First-principles data

Crystal & Space group & Method & Specific heat at constant volume at 298 K [kJ/(kg K)] \\
\hline
CdZn3Se4 & P-4m2 & r2SCAN+rVV10 & 0.304 \\
YMoN$_{3}$ & Ama2 & r2SCAN meta-GGA & 0.406 \\
LiMnO2 & Pmmn & r2SCAN+U & 0.812 \\
LaZnPO & R$\bar{3}$m & r2SCAN meta-GGA & 0.356 \\
Na3Sn2ClF6 & R-3c & r2SCAN meta-GGA & 0.592 \\
KMgAs & P4/nmm & r2SCAN+rVV10 & 0.510 \\
Fe3Si2O8 & P21/c & r2SCAN+U & 0.633 \\
EuF3 & Pnma & r2SCAN meta-GGA & 0.418 \\